Compound & Case & Theory & Remark & Result \\
\hline
gaseous WCl5(NHMe) & name: pentachloro(methylamido)tungsten & ωB97X-D3(BJ) & - & zero-point vibrational energy 1.686 eV \\
[001] symmetric tilt GB Σ13(510) of fcc-Au & - & DFT-r2SCAN & not checked against measurements & work of separation relative to the crystal's relaxed free surfaces 1.76 J/m²; ideal brittle fracture energy of the perfect lattice on the GB planes 2.17 J/m² \\